DFT results

r2SCAN predicts that Zn incorporated on the Ge sublattice (next to 4 Ge, 1 Nb, 5 Si and 4 Ti) in Ti3NbGe5Si3 in P2, No. 3 (sublattice concentration 1/15) has a substitution energy of 0.44 eV.
HSE06 gives the (11-20) surface of Cd4ZnSTe4 in R3m (8.9 Å film) a calculated band gap of 2.24 eV.